First-principles data

At the WC level, marcasite-type FeSe2 ((010) biaxial strain, ε = +2%) shows a lowest zone-centre optic mode frequency (negative when imaginary) of 146.0 cm-1. According to PET-OMat-S (machine-learned potential), ordered Mg0.5Zn0.5O (P3m1) has a lowest zone-centre optic mode frequency (negative when imaginary) of 131.4 cm-1. At the MACE-MPA-0 (machine-learned potential) level, YSc2In2N5 (R3m) shows a lowest zone-centre optic mode frequency (negative when imaginary) of 78.07 cm-1. According to MACE-MPA-0 (machine-learned potential), Sn3ZrPtS7 (I4mm) has a lowest zone-centre optic mode frequency (negative when imaginary) of -122.0 cm-1. At the SevenNet-0 (machine-learned potential) level, PtRh2Ni3Al6 (Pmm2) (remark: doubtful: it relaxed to a cell whose proportions differ from the given one's by over 8%) shows a lowest zone-centre optic mode frequency (negative when imaginary) of 72.05 cm-1. According to r2SCAN meta-GGA, LaIrSi3 (I4mm) ((001) biaxial strain, ε = -2%) has a lowest zone-centre optic mode frequency (negative when imaginary) of 120.3 cm-1. At the PET-OMat-S (machine-learned potential) level, Ag5NiSn2 (Pm) shows a lowest zone-centre optic mode frequency (negative when imaginary) of 21.87 cm-1. According to AM05, wurtzite InN (P63mc) (-1.5% uniaxial strain along [0001]) has a lowest zone-centre optic mode frequency (negative when imaginary) of 85.88 cm-1. At the DFT (PBEsol) level, La2Al3Pb (Pmm2) shows a lowest zone-centre optic mode frequency (negative when imaginary) of 19.95 cm-1. At the DFT (PBEsol) level, ZrPtSi (F-43m) shows a lowest zone-centre optic mode frequency (negative when imaginary) of 213.7 cm-1, an average high-frequency dielectric constant of 16.15, a long-wavelength refractive index n_∞ averaged over polarisation directions of 4.019 and a signed birefringence (n_ε − n_ω) of 0.000. According to DFT (PBEsol), beta-quartz SiO2 ((0001) biaxial strain, ε = -1.6%) has a lowest zone-centre optic mode frequency (negative when imaginary) of -85.41 cm-1. At the DFT (PBEsol) level, LiLaIn6 (P4/mmm) (+3% axial strain along [110] at fixed cross-section) shows a lowest zone-centre optic mode frequency (negative when imaginary) of 46.25 cm-1. At the PBE+D3(BJ) level, LiCH3O3 (Pna21) shows a lowest zone-centre optic mode frequency (negative when imaginary) of 50.38 cm-1. At the PET-MAD-S 1.6+D3(BJ) (machine-learned potential) level, ordered HgS0.5Se0.5 (P-4m2) shows a lowest zone-centre optic mode frequency (negative when imaginary) of 22.76 cm-1. According to DFT (PBEsol), wurtzite MgSe (P6_3mc) has a lowest zone-centre optic mode frequency (negative when imaginary) of 53.76 cm-1, an average high-frequency dielectric constant of 4.725, a long-wavelength refractive index n_∞ averaged over polarisation directions of 2.174 and a signed birefringence (n_ε − n_ω) of 0.031. In experiments on MgSe (phase not stated), the refractive index is 2.42 (at 589 nm). In experiments on MgSe (rock-salt, Fm-3m), the electronic permittivity is 5.95. According to MACE-MPA-0 (machine-learned potential), ordered Cd0.5Zn0.5O (R3m) has a lowest zone-centre optic mode frequency (negative when imaginary) of 62.93 cm-1. According to PET-OMat-S (machine-learned potential), PtNiGeSi (P21) has a lowest zone-centre optic mode frequency (negative when imaginary) of 56.38 cm-1. According to DFT (PBE), half-Heusler LaPtBi has a lowest zone-centre optic mode frequency (negative when imaginary) of 87.14 cm-1. According to DFT (PBE), cinnabar HgTe has a lowest zone-centre optic mode frequency (negative when imaginary) of 16.77 cm-1. According to DFT-LDA, C (Fd-3m) ((001) biaxial strain, ε = -1%) has a lowest zone-centre optic mode frequency (negative when imaginary) of 1353 cm-1. At the DFT (PBE) level, LuBi2O4Cl (P4/mmm) ((001) biaxial strain, ε = -0.5%) shows a lowest zone-centre optic mode frequency (negative when imaginary) of 54.57 cm-1 and an average high-frequency dielectric constant of 5.433. At the GFN1-xTB (tight binding) level, ordered GaAs0.75P0.25 (Pmm2) shows a lowest zone-centre optic mode frequency (negative when imaginary) of 60.92 cm-1. At the PET-OMAD-S+D3(BJ) (machine-learned potential) level, rhombohedral perovskite LaGaO3 ((0001) biaxial strain, ε = +2.4%) shows a lowest zone-centre optic mode frequency (negative when imaginary) of 98.87 cm-1. According to CHGNet 0.3.0 (machine-learned potential), AlBNAs (R3m) has a lowest zone-centre optic mode frequency (negative when imaginary) of 120.9 cm-1.